Simulation summary

Mg₅CrNi₂O₈ (No. 123) | HSE06 | net magnetization: 0.46 μB/atom
SrFe₂O₆ (No. 193), at the lattice parameters of SrRu₂O₆ | r²SCAN | net magnetization: 0.67 μB/atom
Ta₃Fe₅ (No. 65) | PBEsol | net magnetization: 0.43 μB/atom
RbCrTeO₆ (No. 149), pressure: 15 GPa | r²SCAN+SOC | net magnetization: 0.11 μB/atom
BaSrLaRuO₆ (No. 216) | OFR2 (remark: not the ground state) | net magnetization: 0.30 μB/atom
NdHI₂ (No. 160), at the lattice parameters of LaHI₂ | rVV10+SOC | net magnetization: 0.74 μB/atom
Zn₂V₃MnO₈ (No. 166), (0001) in-plane biaxial strain of +1.5% | PBEsol | net magnetization: 0.70 μB/atom
Ba₄NiAgO₈ (No. 65) | r²SCAN-L | net magnetization: 0.05 μB/atom
BaNiO₂ (No. 152) | PBEsol | net magnetization: 0.50 μB/atom
Ni | LDA | net magnetization: 0.56 μB/atom [expt.: saturation moment per atom 0.61 μB (fcc, 298 K)]
VWMoSe6 (P3m1), on the lattice of NbWMoSe6 | r²SCAN | net magnetization: 0.11 μB/atom
MnAs2O6 (P-31m) | N12 | net magnetization: 0.56 μB/atom